Simulation summary

We ran r2SCAN meta-GGA on Ca2Cu in I4/mmm and found that its resistivity times mean free path, ρλ (along c) is 13.41 10⁻¹⁶ Ω m².

We ran HISS on Ba3LaO4 in C2/m, no. 12 (biaxially strained by -3% in the (001) plane) and found that its volume is 19 Å³/atom.

We ran HSE06 hybrid DFT on Cs2RbIrO6 in Fm-3m, no. 225 and found that its calculated band gap is 1.5 eV.

We ran r2SCAN meta-GGA on CdAg6Al in P4/mmm, no. 123 and found that its calculated band gap is 0.0 eV.

When BaZrAs2O8 in C2/m is calculated with HSE06 hybrid DFT, the density is 4.294 g/cm³, the mean distance to the nearest neighbour is 1.801 Å, the lattice constant a is 8.758 Å, the lattice constant b is 5.592 Å, the lattice constant c is 8.006 Å and the β of the conventional cell is 92.58 °.

We ran r2SCAN meta-GGA on V2Cr3 in I4/mmm, no. 139 (biaxially strained by -0.5% in the (110) plane) and found that its lattice constant a is 2.879 Å, its lattice constant c is 14.38 Å, its density is 7.183 g/cm³, its mean distance to the nearest neighbour is 2.459 Å, its shortest distance from Cr to its first shell of neighbours is 2.429 Å and its longest distance from Cr to its first shell of neighbours is 2.534 Å.

When CdNiC2O6 in R-3, no. 148 is calculated with DFT (PBEsol) (remark: doubtful), the mean electron mass is 7.19 m_e.

When LaRh2B2O in I4/mmm (+4.5% shear strain between [110] and [001]) is calculated with PET-MAD-S 1.6 (machine-learned potential) (remark: without LO-TO splitting), the top optical phonon is 665 cm-1.

When MgPt2In in I4/mmm is calculated with HSE06 hybrid DFT, the lowest optical phonon at the zone centre (negative if imaginary) is 77.90 cm⁻¹.

When Hf2TiTe3H6 in Cm is calculated with r2SCAN meta-GGA, the mean distance from Hf to its 6 nearest neighbours is 2.112 Å and the mean distance from Ti to its 6 nearest neighbours is 2.101 Å.

We ran PET-MAD-S 1.6 (machine-learned potential) on LaSiAl3 in I4mm and found that its energy of formation is -0.4 eV/atom.

We ran PET-OMat-S (machine-learned potential) on Zr2TaRh in P4/mmm and found that its energy of formation is -0.4 eV/atom.

We ran r2SCAN meta-GGA on rhombohedral barium bismuth oxide (+2.25% [1-100]/[0001] shear strain) (remark: doubtful: the cells may differ in a second way, such as a distortion that only some of them made, so their differences needn't come from the stated change) and found that its mean distance to the nearest neighbour is 2.260 Å, its shortest distance from Bi to its first shell of neighbours is 2.120 Å and its longest distance from Bi to its first shell of neighbours is 2.305 Å.

When IrRh2Ga3 in P4/mmm, no. 123 is calculated with r2SCAN meta-GGA, the volume is 14 Å³/atom.

We ran DFT (PBEsol) on Na2LaSbTe4 in P2/m, no. 10 (remark: doubtful) and found that its mean electron mass is 0.23 m_e.

We ran r2SCAN meta-GGA on Cd3HgTl4Cl4 in I-42m (+1.2% biaxial strain in the (001) plane) and found that its lattice constant a is 6.240 Å, its lattice constant c is 18.56 Å, its density is 6.881 g/cm³, its mean distance to the nearest neighbour is 3.040 Å, its shortest distance from Hg to its first shell of neighbours is 3.120 Å and its longest distance from Hg to its first shell of neighbours is 3.120 Å.